Computed values

Formula; Case; Functional; Remark; Site-to-site spread (1σ) in formation energy next to voids for charge state 0 [eV]; Site-to-site spread (1σ) in formation energy next to voids for charge state -1 [eV]; Site-to-site spread (1σ) in formation energy next to voids for charge state -2 [eV]
an interstitial O2 molecule in amorphous InGaZnO4; Fermi level at the conduction band minimum, against O2 gas; HISS; "a learned potential made the glass; not checked against measurements, and a related check on crystals missed; without dispersion"; 0.45; 0.27; 0.24